rSCAN gives a sheet of Bi2InSbTe6 a calculated band gap of 0.75 eV.
PBEsol gives InGaAl2Sb4 in P1 (P1 order with 54% unlike pairs) a hole mass (harmonic mean over directions) of 0.085 m_e and an energy relative to the Cm order with 46% unlike pairs of 1.748 meV/atom.
PET-MAD-S 1.6 (machine-learned potential) gives Cl3PY2 in P4/mmm, #123 (+1% uniaxial strain along [110]) an energy relative to the unstrained cell of 0.760 meV/atom and a uniaxial stress, positive in tension of 0.890 GPa.
PBE gives Cd2SSe in P3m1, #156 a formation energy of -0.62 eV per atom.